At the DFT-HSE06 level, PtI<sub>2</sub> [P4<sub>1</sub>2<sub>1</sub>2, tetragonal] shows a theoretical band gap of 1.61 eV.
At the DFT-r2SCAN level, TiV2GeSi [I4/mmm] shows a theoretical band gap of 0.00 eV.
According to DFT-HSE06, Cu3TaTe3S [R3m] has a theoretical band gap of 1.73 eV.
At the DFT-HSE06 level, NbAcBa<sub>2</sub>O<sub>6</sub> [P2<sub>1</sub>, monoclinic] shows a theoretical band gap of 4.92 eV.
At the DFT-HSE06 level, AlScBe<sub>2</sub>Te<sub>5</sub> [P3m1, trigonal] shows a theoretical band gap of 0.76 eV.
According to G0W0 with spin-orbit coupling, Cs2TlF5 [C2/m] has a theoretical band gap of 6.40 eV.
At the DFT-PBE level, TmP [Fm-3m] (remark: 4f levels left out) shows a theoretical band gap of 0.00 eV.
According to r2SCAN+rVV10, Al<sub>2</sub>CuCl<sub>8</sub> [P2<sub>1</sub>/c, monoclinic] has a theoretical band gap of 1.24 eV.
At the DFT-HSE06 level, LiBeP [F-43m] shows a theoretical band gap of 1.78 eV.
According to DFT-r2SCAN, CrAsO<sub>4</sub> [P2<sub>1</sub>/c, monoclinic] has a theoretical band gap of 1.89 eV.
According to DFT-r2SCAN, CoScP [Pnma, orthorhombic] has a theoretical band gap of 0.00 eV.
At the r2SCAN+rVV10 level, CdPoO<sub>3</sub> [Pna2<sub>1</sub>, orthorhombic] shows a theoretical band gap of 3.19 eV.
According to DFT-HSE06, IrTlSe<sub>3</sub> [Cmcm, orthorhombic] has a theoretical band gap of 0.00 eV.
According to DFT-HSE06, AuCsAs<sub>2</sub> [R-3, rhombohedral] has a theoretical band gap of 1.27 eV.
According to DFT-HSE06, Tl<sub>10</sub>Na<sub>2</sub>O<sub>5</sub>I<sub>2</sub> [C2/m, monoclinic] has a theoretical band gap of 1.27 eV.
According to HSEsol, AgCs<sub>2</sub>I<sub>3</sub> [Pnma, orthorhombic] has a theoretical band gap of 3.66 eV.